According to CHGNet 0.3.0 (machine-learned potential), BaRhSi (#198) (under biaxial strain of -3% in the (110) plane, other dimensions fixed) has an energy difference ΔE with respect to the unstrained lattice of 19.80 meV atom⁻¹ and a half-trace of the in-plane stress tensor (compression negative) of -4.460 GPa.
According to RS-DDH, Mg2PN3 (Cmc21) (+2.4% uniaxial strain along [010]) has a calculated E_g^dir of 6.343 eV.
According to PBEsol, Pd₃IrGe₄ (#12) (lattice parameters set to Co₃IrGe₄ values) has a density of electronic states g(E) within roughly 0.2 eV on either side of the Fermi level of 0.334 states/eV per atom.
At the HSE06 level, Ga₂B₂N₃Sb (#156) (remark: doubtful: it includes the strain energy of another functional's geometry) shows an enthalpy of formation of 0.0 eV/atom.